{"compound": "CdMgCs2F6", "space_group": "#225", "method": "hybrid DFT (HSE06)", "calculated band gap Eg [eV]": 7.22}
{"compound": "NbBa2As3", "space_group": "#62", "method": "r2SCAN+rVV10", "cell volume per atom [Å3/atom]": 31.2}
{"compound": "SiAsSe", "space_group": "P21/c", "method": "r2SCAN+rVV10", "ΔEf [eV atom⁻¹]": -0.31}
{"compound": "GaFe4Sb", "space_group": "#189", "method": "DFT (PBEsol)", "ΔEf [eV atom⁻¹]": 0.05}
{"compound": "silver antimonate", "space_group": "#12", "method": "DFT (r2SCAN)", "ΔEf [eV atom⁻¹]": -1.14}
{"compound": "Co16SbO24Te7F16", "space_group": "#6", "method": "r2SCAN+U", "calculated SOC-corrected band gap [eV]": 0.58}
{"compound": "Ga2MgGeP4", "space_group": "#82", "method": "r2SCAN+rVV10", "ΔEf [eV atom⁻¹]": -0.42}
{"compound": "tricopper arsenide (110) surface", "space_group": "#220", "method": "the study of adsorption in HSE06+D4 (starting from r2SCAN's structures)", "HSE06+D4 adsorption energy of sulfur [eV]": -0.65}